DFT results

Calculations on monoclinic As1 Sb2 Se1 Y4 (P2/m) with r²SCAN yield a formation energy per atom of -1.69 eV/atom.

With MACE-MPA-0 (machine-learned potential), we obtain for tetragonal Ga2 Ir2 Mg1 (P4/mbm) (P = 1.5 GPa) an average volume per atom of 15.3 Å^3/atom.

With N12-SX, we obtain for HP1-SiS2 (P21/c) a calculated minimum direct band gap of 4.570 eV and a direction-averaged hole mass m_h (harmonic mean) of 1.640 mₑ.

With r²SCAN, we obtain for cubic Co4 Sn1 U1 (F4̄3m) (+0.5% axial strain in the [111] direction) a lattice constant a of 6.892 Å, a density ρ of 12.02 g cm⁻³, an average nearest-neighbor distance of 2.548 Å, a shortest Co–X distance (X in the first shell) of 2.393 Å, a maximum first-shell Co–neighbour separation r_max of 2.481 Å and a strain averaged over the two transverse directions of -0.166 %.